{"compound": "LiAgB2S4", "space_group": "I-4", "method": "PBEsol", "min. optical phonon freq. at Γ (imag. as negative) [1/cm]": 84.61}
{"compound": "Rb-Hg-Bi compound Rb2HgBi", "space_group": "Cmcm", "method": "r2SCAN", "min. optical phonon freq. at Γ (imag. as negative) [1/cm]": -43.17}
{"compound": "gallium aluminum phosphide GaAl2P3", "space_group": "Imm2", "system": "at 8 gigapascals", "method": "PBEsol", "min. optical phonon freq. at Γ (imag. as negative) [1/cm]": 99.60, "lattice thermal conductivity at room temperature, averaged over x, y and z [W m⁻¹ K⁻¹]": 36.87, "mean κ_lat of the monoisotopic crystal at room temperature [W m⁻¹ K⁻¹]": 37.56}
{"compound": "SnPbSeTe", "space_group": "Pmn21", "method": "r2SCAN+rVV10", "min. optical phonon freq. at Γ (imag. as negative) [1/cm]": 21.80}
{"compound": "lead zinc telluride Pb3ZnTe4", "space_group": "C2/m", "method": "PET-OMAD-S (machine-learned potential)", "min. optical phonon freq. at Γ (imag. as negative) [1/cm]": 37.13}
{"compound": "lead tin telluride Pb6SnTe7", "space_group": "R-3m", "method": "PBEsol", "min. optical phonon freq. at Γ (imag. as negative) [1/cm]": 24.70, "lattice thermal conductivity at room temperature, averaged over x, y and z [W m⁻¹ K⁻¹]": 1.742, "basal-plane (⊥ c) lattice thermal conductivity at room temperature [W m⁻¹ K⁻¹]": 1.662, "κph ∥ c at room temperature [W m⁻¹ K⁻¹]": 1.903, "mean κ_lat of the monoisotopic crystal at room temperature [W m⁻¹ K⁻¹]": 1.748}
{"compound": "HfZrTi2Ni4Ge4", "space_group": "Pm", "system": "+3.38% shear strain between [010] and [001]", "method": "r2SCAN", "min. optical phonon freq. at Γ (imag. as negative) [1/cm]": 112.5}
{"compound": "B20 NiSi", "system": "under biaxial strain of -3% in the (001) plane, other dimensions fixed", "method": "HSE06", "min. optical phonon freq. at Γ (imag. as negative) [1/cm]": 94.84}
{"compound": "hafnium niobium oxide HfNb2O7", "space_group": "Pa-3", "system": "at 2 gigapascals", "method": "PBEsol", "min. optical phonon freq. at Γ (imag. as negative) [1/cm]": 36.92, "⟨ε∞⟩": 3.563, "long-wavelength index of refraction (isotropic average)": 1.887, "birefringence (ne − no)": 0.000}
{"compound": "KB2TaO6", "space_group": "R-3", "method": "PBEsol", "min. optical phonon freq. at Γ (imag. as negative) [1/cm]": 107.3, "⟨ε∞⟩": 3.389, "long-wavelength index of refraction (isotropic average)": 1.841, "birefringence (ne − no)": -0.302}
{"compound": "indium aluminum oxide InAlO3", "space_group": "R3m", "method": "PET-OMat-S (machine-learned potential)", "min. optical phonon freq. at Γ (imag. as negative) [1/cm]": 178.0, "lattice thermal conductivity at room temperature, averaged over x, y and z [W m⁻¹ K⁻¹]": 22.75, "basal-plane (⊥ c) lattice thermal conductivity at room temperature [W m⁻¹ K⁻¹]": 24.36, "κph ∥ c at room temperature [W m⁻¹ K⁻¹]": 19.52, "mean κ_lat of the monoisotopic crystal at room temperature [W m⁻¹ K⁻¹]": 22.79}
{"compound": "copper scandium telluride CuScTe2", "space_group": "I-42d", "method": "r2SCAN", "min. optical phonon freq. at Γ (imag. as negative) [1/cm]": 50.01}
{"compound": "scandium tungsten fluoride ScWF6", "space_group": "Fm-3m", "method": "HSE06", "remark": "doubtful: the result may have an error that comes from the set-up or the analysis", "min. optical phonon freq. at Γ (imag. as negative) [1/cm]": -1504}
{"compound": "Ir-Cu-Al compound Ir2CuAl4", "space_group": "R-3m", "system": "shear strain of +0.75% between the [1-100] and [11-20] directions", "method": "r2SCAN", "min. optical phonon freq. at Γ (imag. as negative) [1/cm]": 73.77}
{"compound": "half-Heusler TiCoAs", "system": "at 4 gigapascals", "method": "r2SCAN", "min. optical phonon freq. at Γ (imag. as negative) [1/cm]": 265.0, "lattice thermal conductivity at room temperature, averaged over x, y and z [W m⁻¹ K⁻¹]": 37.75, "mean κ_lat of the monoisotopic crystal at room temperature [W m⁻¹ K⁻¹]": 38.80}
{"compound": "potassium barium arsenide KBaAs", "space_group": "F-43m", "method": "PBEsol+D3(BJ)", "min. optical phonon freq. at Γ (imag. as negative) [1/cm]": 113.5}